DFT results

When interstitial H near the interface of orthorhombic Hf0.5Zr0.5O2(100) on amorphous Al2O3 (0.1 Å into the amorphous Al2O3 from interface 1, bonded to 1 O at charge +1, bonded to 2 Al at charge -1) is calculated with r2SCAN (remark: one site in one model; its depth differs with its charge; the same calculation in HSE06 missed its lab check), the thermodynamic transition level (+1/-1) with respect to the valence band maximum of orthorhombic Hf0.5Zr0.5O2 is 3.22 eV.
We ran r2SCAN on an O vacancy plus H close to the interface between orthorhombic-phase Hf0.5Zr0.5O2(100) and amorphous SiO2 (in the amorphous SiO2, 5.7 Å away from interface 1) (remark: one site in one model; a metastable level in HSE06; the passivant doesn't stay bonded at the defect; its depth differs with its charge; the same calculation in HSE06 missed its lab check) and found that its thermodynamic transition level (+2/+1) with respect to the valence band maximum of orthorhombic Hf0.5Zr0.5O2 is 0.25 eV.